Calculated properties

Formula & System & Functional & Remark & Result \\
\hline
aq. reaction producing SiHF(ONH₂)(SiH₃) + SiH₄ from SiHF(SiH₃)₂ + NH₂OH & 1 mol dm⁻³ in pure water, undissociated forms, no explicit solvent & DLPNO-CCSD(T)/CBS//B3LYP-D4 plus ωB97M-V/SMD solvation & checked against only a few measurements & reaction free energy at 25 °C -97.5 kJ/mol \\
aqueous reaction HF + C6H5F3Si (SMILES F[Si](F)(F)c1ccccc1) → SiF4 + C6H6 (SMILES c1ccccc1) & 1 mol dm⁻³ in pure water, undissociated forms, no explicit solvent & DLPNO-CCSD(T)/CBS//B3LYP-D4 plus ωB97M-V/SMD solvation & checked against only a few measurements; the continuum hydrates HF too weakly & reaction free energy at 25 °C -116.5 kJ/mol \\
aq. reaction producing Si(OH)₃(ONH₂) + H₂ from NH₂OH + SiH(OH)₃ & 1 mol dm⁻³ in pure water, undissociated forms, no explicit solvent & ωB97M-V/C-PCM//B3LYP-D4 & checked against only a few measurements & reaction free energy at 25 °C -78.8 kJ/mol \\
conversion of HF + TiF₃(OSi(OH)₃) to Si(OH)₄ + TiF₄ in water & 1 mol dm⁻³ in pure water, undissociated forms, no explicit solvent & ωB97M-V/C-PCM//B3LYP-D4 & checked against only a few measurements & reaction free energy at 25 °C -19.6 kJ/mol \\
aq. reaction producing SiF(CH₃)₃ + H₂ from SiH(CH₃)₃ + HF & 1 mol dm⁻³ in pure water, undissociated forms, no explicit solvent & ωB97M-V/SMD//B3LYP-D4 & checked against only a few measurements; the continuum hydrates HF too weakly & reaction free energy at 25 °C -122.8 kJ/mol; ΔE_rxn (electronic) -117.8 kJ/mol \\
aq. reaction producing SiF₂(ONH₂)(SiH₃) + H₂ from SiHF₂(SiH₃) + NH₂OH & 1 mol dm⁻³ in pure water, undissociated forms, no explicit solvent & ωB97M-V/C-PCM//B3LYP-D4 & checked against only a few measurements & reaction free energy at 25 °C -84.1 kJ/mol \\
aq. reaction producing SiF₃(CH₃) + SiH₃(OH) from SiF₂(CH₃)(OSiH₃) + HF & 1 mol dm⁻³ in pure water, undissociated forms, no explicit solvent & LC-ωPBE-D3(BJ)/SMD//B3LYP-D4 & checked against only a few measurements; the continuum hydrates HF too weakly & reaction free energy at 25 °C -18.9 kJ/mol \\
conversion of H₂O + Al(NH₂)₂(NH₃)(NHAl(NH₂)₂(NH₃)) to Al(OH)(NH₂)₂(NH₃) + Al(NH₂)₃(NH₃) in water & 1 mol dm⁻³ in pure water, undissociated forms, no explicit solvent & PBE0-D3(BJ)/SMD//B3LYP-D4 & checked against only a few measurements & reaction free energy at 25 °C -41.9 kJ/mol \\
aqueous reaction H3PO4 + In(OH)2(NHInF(OH)(H2O))(H2O) → P(O)(OH)2(OInF(OH)(H2O)) + In(OH)2(NH2)(H2O) & 1 mol dm⁻³ in pure water, undissociated forms, no explicit solvent & DLPNO-CCSD(T)/CBS//B3LYP-D4 plus ωB97M-V/SMD solvation & checked against only a few measurements & reaction free energy at 25 °C -37.4 kJ/mol \\
reaction HCl + Ga(OH)₂(NHGaF(OH)(H₂O))(H₂O) → Ga(OH)₂(NH₂)(H₂O) + GaFCl(OH)(H₂O) in water & 1 mol dm⁻³ in pure water, undissociated forms, no explicit solvent & r2SCAN-D4/SMD//B3LYP-D4 & checked against only a few measurements & reaction free energy at 25 °C -63.0 kJ/mol \\
aq. reaction producing CH₃COOH + SiF₂(OH)(OCH₂SiH₃) from CH₃C(O)OOH + SiF₂(OH)(CH₂SiH₃) & 1 mol dm⁻³ in pure water, undissociated forms, no explicit solvent & r2SCAN-D4/SMD//B3LYP-D4 & checked against only a few measurements & reaction free energy at 25 °C -286.9 kJ/mol \\
aq. reaction producing SiF₂(OH)(GeH₃) + GeH₄ from HF + SiF(OH)(GeH₃)₂ & 1 mol dm⁻³ in pure water, undissociated forms, no explicit solvent & ωB97M-V/C-PCM//B3LYP-D4 & checked against only a few measurements & reaction free energy at 25 °C -143.5 kJ/mol \\
the aqueous reaction HCl + Zn(OH)(SH)(H2O)2 → H2S + ZnCl(OH)(H2O)2 & undissociated molecules at 1 mol/L in pure water, no explicit solvent & LC-ωPBE-D3(BJ)/SMD//B3LYP-D4 & checked against only a few measurements & reaction free energy at 25 °C -55.3 kJ/mol \\
aqueous reaction H3PO4 + Si(OH)3(OSi(OH)(OSi(OH)3)2) → Si(OH)(OSi(OH)3)2(OP(O)(OH)2) + Si(OH)4 & 1 mol dm⁻³ in pure water, undissociated forms, no explicit solvent & PBE0-D3(BJ)/SMD//B3LYP-D4 & checked against only a few measurements & reaction free energy at 25 °C 1.0 kJ/mol \\
aq. reaction producing SiHF(GeH₃)₂ + H₂O from HF + SiH(OH)(GeH₃)₂ & 1 mol dm⁻³ in pure water, undissociated forms, no explicit solvent & LC-ωPBE-D3(BJ)/SMD//B3LYP-D4 & checked against only a few measurements; the continuum hydrates HF too weakly & reaction free energy at 25 °C -31.3 kJ/mol \\
aqueous reaction HOCl + H16Si10 (SMILES [SiH2]1[SiH]2[SiH2][SiH]3[SiH2][SiH]1[SiH2][SiH]([SiH2]2)[SiH2]3) → HCl + H16OSi10 (SMILES O[SiH]1[SiH]2[SiH2][SiH]3[SiH2][SiH]([SiH2]2)[SiH2][SiH]1[SiH2]3) & 1 mol dm⁻³ in pure water, undissociated forms, no explicit solvent & PBE0-D3(BJ)/SMD//B3LYP-D4 & checked against only a few measurements & reaction free energy at 25 °C -311.5 kJ/mol \\
aqueous reaction CH3C(O)OOH + H16GeO2Si9 (SMILES [OH][Ge]1([OH])[SiH]2[SiH2][SiH]3[SiH2][SiH]([SiH2]2)[SiH2][SiH]1[SiH2]3) → CH3COOH + H16GeO3Si9 (SMILES [OH][Ge]1([OH])[O][SiH]2[SiH2][SiH]3[SiH2][SiH]([SiH2]2)[SiH2][SiH]1[SiH2]3) & 1 mol dm⁻³ in pure water, undissociated forms, no explicit solvent & ωB97M-V/SMD//B3LYP-D4 & checked against only a few measurements & reaction free energy at 25 °C -434.7 kJ/mol; ΔE_rxn (electronic) -439.5 kJ/mol \\
aq. reaction producing H₂SO₄ + SiH₃(OGeH₃) from S(O)₂(OH)(OOH) + SiH₃(GeH₃) & 1 mol dm⁻³ in pure water, undissociated forms, no explicit solvent & ωB97M-V/SMD//B3LYP-D4 & checked against only a few measurements & reaction free energy at 25 °C -449.5 kJ/mol; ΔE_rxn (electronic) -452.8 kJ/mol \\
aq. reaction producing SiH(OH)₂(SiH₃) + H₂ from H₂O + SiH₂(OH)(SiH₃) & 1 mol dm⁻³ in pure water, undissociated forms, no explicit solvent & LC-ωPBE-D3(BJ)/SMD//B3LYP-D4 & checked against only a few measurements & reaction free energy at 25 °C -74.2 kJ/mol \\
aq. reaction producing NH₃ + Hf(OH)₄ from H₂O + Hf(OH)₃(NH₂) & 1 mol dm⁻³ in pure water, undissociated forms, no explicit solvent & r2SCAN-D4/SMD//B3LYP-D4 & checked against only a few measurements & reaction free energy at 25 °C -73.1 kJ/mol \\
aqueous reaction HOOCCOOH + W(O)2(OH)(OW(O)2(OH)) → W(O)2(OH)(OC(O)(C(O)(OH))) + W(O)2(OH)2 & 1 mol dm⁻³ in pure water, undissociated forms, no explicit solvent & ωB97M-V/SMD//B3LYP-D4 & checked against only a few measurements & reaction free energy at 25 °C 33.6 kJ/mol; ΔE_rxn (electronic) 37.4 kJ/mol \\
the aqueous reaction H2O2 + GeF(OH)(SiH3)2 → H2O + GeF(OH)(SiH3)(OSiH3) & undissociated molecules at 1 mol/L in pure water, no explicit solvent & ωB97M-V/SMD//B3LYP-D4 & checked against only a few measurements & reaction free energy at 25 °C -455.3 kJ/mol; ΔE_rxn (electronic) -468.3 kJ/mol \\
aq. reaction producing BH₂(NH₂) + SiF₃(OH) from SiF₃(NHBH₂) + H₂O & 1 mol dm⁻³ in pure water, undissociated forms, no explicit solvent & LC-ωPBE-D3(BJ)/SMD//B3LYP-D4 & checked against only a few measurements & reaction free energy at 25 °C -53.2 kJ/mol \\
aqueous conversion of Si(CH₃)₃(NHSiF₃) and H₃PO₄ into Si(CH₃)₃(NH₂) and SiF₃(OP(O)(OH)₂) & 1 mol dm⁻³ in pure water, undissociated forms, no explicit solvent & ωB97M-V/SMD//B3LYP-D4 & checked against only a few measurements & reaction free energy at 25 °C 5.7 kJ/mol; ΔE_rxn (electronic) 7.8 kJ/mol \\